Simulation summary

| Compound | Space group | Method | Result | experiment |
|---|---|---|---|---|
| La5Ir2Cu | I4/mcm | r2SCAN | worst-axis ρ0λ 23.8 ×10⁻¹⁶ Ω m²; transport spin polarisation 4 % | - |
| LuBr3 | R-3 | r2SCAN+rVV10 | ab-plane hole mass 3.5 mₑ; hole eff. mass (c direction) 0.62 mₑ | - |
| trigonal CaZn2As2 | No. 164 | r2SCAN shifted to the HSE06 gap | calculated excess of the optical onset over the energy gap 0.69 eV; direct absorption onset at α = 10 μm⁻¹ 2.60 eV; absorption coefficient at 589 nm from direct transitions 2.3 per μm; photovoltaic efficiency limit of a 0.5 μm film from direct optical transitions 17.8 % | - |
| tetragonal Sc5RuIn4 | No. 123 | r2SCAN | plasma frequency ωp 3.48 eV; Fermi velocity vF (rms) 4.26 ×10⁵ m/s; product of resistivity and mean free path 20.2 ×10⁻¹⁶ Ω m²; lowest Drude plasma frequency 3.06 eV; maximum Drude plasma frequency 3.67 eV; ρλ product along the best axis 19.1 ×10⁻¹⁶ Ω m² | - |
| hexagonal Zr6Sn2Si | No. 189 | r2SCAN | Si 3p electron count per atom (filled states) 3.0; occupied Si 3p band centre relative to EF -2.79 eV | - |
| cubic ScNiRhSn | No. 216 | r2SCAN | unscreened plasma energy of the conduction electrons 3.33 eV; smallest eigenvalue of the unscreened plasma frequency tensor 3.07 eV; lowest plasmon frequency 14.28 eV; solar energy absorption of an opaque layer 48 %; T_vis of a 10 nm film 30 %; average interband ε₂ between 800 and 2500 nm 24 | - |
| monoclinic Na2CePa2Se6 | No. 12 | r2SCAN+rVV10 | shortest Pa–Se bond length 2.89 Å; shortest Ce–Se bond length 2.98 Å; shortest Na–Se bond length 3.00 Å | - |
| orthorhombic Ba2Ag8Se7 | No. 31 | r2SCAN | electron effective mass along the b axis 0.25 mₑ; electron effective mass me* along the a direction 0.37 mₑ; me*[001] 0.43 mₑ | - |
| B2 KCl | Pm-3m | HSE06 | calculated Eg^dir 6.75 eV; calculated electronic band gap Eg with SOC included 6.51 eV | KCl (rock-salt, Fm-3m): band gap = 8.5 eV (approximate) |
| orthorhombic Ca2NiRuSn4 | No. 38 | r2SCAN | Sn 5p electron count per atom (filled states) 3.0; occupied Sn 5p band centre relative to EF -3.07 eV | - |
| rhombohedral Hf2Ir3In2 | No. 166 | r2SCAN | shortest Hf–Ir bond length 2.71 Å; shortest Ir–In bond length 2.78 Å | - |
| Sc2Zn16Si | R3m | r2SCAN | average Bader charge of Sc 1.52 e; average Bader charge of Zn -0.15 e; average Bader charge of Si -0.59 e | - |
| orthorhombic MgRh2Pt | No. 74 | r2SCAN | worst-axis ρ0λ 9.18 ×10⁻¹⁶ Ω m² | - |
| monoclinic C13H20O5 | No. 4 | r2SCAN+rVV10 | calculated Eg^dir 5.12 eV | - |
| tetragonal LaMnCuGe2 | No. 119 | r2SCAN | Cu 3d electron count per atom (filled states) 9.7; occupied Cu 3d band centre relative to EF -3.37 eV; Ge 4s electron count per atom (filled states) 1.4; occupied Ge 4s band centre relative to EF -9.06 eV; Ge 4p electron count per atom (filled states) 3.2; occupied Ge 4p band centre relative to EF -3.07 eV | - |
| PdSb2O6 | P-31m | r2SCAN shifted to the HSE06 gap | direct absorption onset at α = 1 μm⁻¹ 3.18 eV; calculated excess of the optical onset over the energy gap 0.05 eV; direct absorption onset at α = 10 μm⁻¹ 3.24 eV; absorption coefficient at 589 nm from direct transitions 0.00 per μm; photovoltaic efficiency limit of a 0.5 μm film from direct optical transitions 2.9 % | - |
| trigonal MgSnVCl6 | No. 163 | r2SCAN+U | shortest Mg–Cl bond length 2.50 Å; shortest V–Cl bond length 2.50 Å; shortest Sn–Cl bond length 2.86 Å | - |
| hexagonal Ti5NiSb3 | No. 193 | r2SCAN | average Bader charge of Ti 1.13 e; average Bader charge of Ni -1.17 e; average Bader charge of Sb -1.49 e | - |
| monoclinic Ag2HgGeTe2S2 | No. 5 | r2SCAN+rVV10 | bulk modulus B0 42 GPa | - |
| orthorhombic Hf2CoGe | No. 38 | r2SCAN | Co-site Vzz -2.81 ×10²¹ V/m²; electric field gradient asymmetry η at the cobalt nucleus 1; magnitude of the Co quadrupole coupling constant 28.5 MHz; highest-frequency Co NQR line 5.46 MHz; Ge-site Vzz -0.42 ×10²¹ V/m²; electric field gradient asymmetry η at the germanium nucleus 0.22 | - |
| monoclinic Ba2CaGa2P4 | No. 12 | r2SCAN+rVV10 | magnitude of the Ca quadrupole coupling constant 4.21 MHz; highest-frequency Ca NQR line 0.903 MHz; Ga-site Vzz -5.60 ×10²¹ V/m²; electric field gradient asymmetry η at the gallium nucleus 0.53; magnitude of the Ga quadrupole coupling constant 23.2 MHz; highest-frequency Ga NQR line 12.1 MHz | - |
| orthorhombic Y3SiTe2 | No. 71 | r2SCAN+rVV10 | 450 nm reflectance 32 %; 550 nm reflectance 35 %; 633 nm reflectance 34 %; 650 nm reflectance 34 % | - |
| Rb2BaU2S7 | I4/mmm | r2SCAN+rVV10 | formation energy -1.78 eV per atom | - |
| Bi2Se3 | C2/m | r2SCAN+rVV10 | Bi 6s electron count per atom (filled states) 1.9; centroid of the occupied Bi 6s PDOS (E_VBM = 0) -10.53 eV; Bi 6p electron count per atom (filled states) 2.4; Se 4p electron count per atom (filled states) 4.5; centroid of the occupied Se 4p PDOS (E_VBM = 0) -2.33 eV | - |